Task: estimate the PBEsol result for Hf2Te2HF3 [Fmmm].
Answer: formation energy -1.85 eV/atom

Task: estimate the LDA result for Bi₄Se₃SI₄ [Pm].
Answer: formation energy -0.57 eV/atom

Task: estimate the rSCAN result for intermetallic La₃Pd₂ [R-3] (remark: doubtful: it includes the strain energy of another functional's geometry).
Answer: formation energy -0.68 eV/atom

Q: What does vdW-DF-cx give for a 2D slab of 1T-HfS₂ (1-layer-thick film) (remark: doubtful: it includes the strain energy of another functional's geometry)?
A: The formation energy is -1.73 eV/atom.

Q: What does r2SCAN give for hafnium vanadium hydride (HfV₂H₄) [I4₁/a] (remark: doubtful: it includes the strain energy of another functional's geometry)?
A: The formation energy is -0.35 eV/atom.

Q: What does PBEsol give for coloradoite (HgTe) (remark: doubtful)?
A: The formation energy is -0.17 eV/atom.
Measurements on HgTe (F-43m) find a formation enthalpy of -7.6 kcal/mol (298 K).

Q: What does PBE give for HfGeSi4N8 [Pm] (remark: doubtful: it includes the strain energy of another functional's geometry)?
A: The formation energy is -0.98 eV/atom.

Task: estimate the PBE+D3(BJ) result for a 2D slab of ScSbSe₂Te [R3m] (1-layer-thick film).
Answer: formation energy -0.73 eV/atom